Hf4Ni2AsP (space group P-1) by OFR2 (remark: doubtful: it includes the strain energy of another functional's geometry) → heat of formation -0.92 eV per atom
Hf6TiC7 (space group R-3m), neutral H interstitial, 42-atom cell by DFT-PBEsol (remark: doubtful: it relaxed to a cell whose proportions differ from the given one's by over 8%) → density of states within about 0.4 eV of the Fermi energy 0.160 states/eV per atom
tetragonal B₃N₂P (1 0 0) (space group I4̄m2), slab thickness = 5.5 Å by HISS (remark: doubtful: it includes the strain energy of another functional's geometry) → specific surface energy 1.41 J m⁻²
rhombohedral Hf₂ScZr₄ (112̄0) (space group R3̄m), slab thickness = 7.9 Å by DFT-r2SCAN → work function 3.14 eV
tetragonal BaS₄Sr₃ (space group P4/mmm) by BEEF-vdW → theoretical energy gap 2.52 eV
hexagonal NbNi₆V (space group P6̄m2) by SevenNet-l3i5 (machine-learned potential) → Hill shear modulus 52.61 GPa, isotropic Young's modulus in the Voigt–Reuss–Hill (VRH) scheme 146.2 GPa, frequency of the highest optical mode at Γ in the computed cell 286.9 cm⁻¹, mixing energy relative to VNi₃ and NbNi₃ in the P63/mmc structure 12.96 meV/atom, VRH Poisson's ratio 0.390, longitudinal sound velocity v_l (polycrystalline) 5.746 km s⁻¹
Nb2MoRu (space group Fm-3m), neutral N interstitial, 32-atom cell by DFT (LDA) → density of states within about 0.4 eV of the Fermi energy 0.571 states/eV per atom
Ti4CuGa5 (space group P4/m), (110) surface, 8.8 Å film by DFT (LDA) → work function 3.72 eV
yttrium monoaluminate perovskite, point defect Ge_O (5-fold site), 1 of 24 replaced by DFT-HSE06 → theoretical largest energy gap near the Fermi level 2.330 eV, theoretical energy gap between occupied and unoccupied states 2.251 eV
monoclinic IrPt₂Rh₃Ru (space group Cm) by vdW-DF-cx → heat of formation -0.01 eV per atom
trigonal Ge₄Ir (space group P3₁21), point defect As_Ge (site 2 of 3), 1 of 24 replaced by r²SCAN+SOC → density of states within about 0.4 eV of the Fermi energy 0.191 states/eV per atom
scheelite-type barium molybdate(VI), point defect Li_Mo, 1 of 8 replaced by DFT-r2SCAN → lattice constant a 5.616 Å, lattice constant c 12.85 Å, mean dopant–neighbour distance over the 4 closest atoms 1.916 Å, ΔV/V (per-atom volumes) 0.766 %